| compound | case | method | strongest force attracting the SiCl species back towards the surface [eV/Å] | outward z-displacement of SiCl at the point of maximum force [angstrom] | angle between the SiCl velocity and the surface normal at the moment of escape [deg] | lateral center-of-mass kinetic energy of SiCl upon detachment from the surface [eV] | rovibrational kinetic energy of SiCl as it clears the surface [eV] | slab kinetic energy as SiCl clears the surface [eV] |
|---|---|---|---|---|---|---|---|---|
| Si(111) with one chemisorbed chlorine atom on every atop site | recoil ejection of SiCl from the surface, kick 50° from the outward normal at a random open azimuth to the group SiCl as a whole, which has 3 Si-Si bonds to the surface and whose Si lies 2.06 Å below the highest atom, 1.15 nm² cell at 0 K, one trajectory after a recoil of 8.811 eV | r²SCAN molecular dynamics | 2.62 | 0.760 | 42 | 0.47 | 0.24 | 0.56 |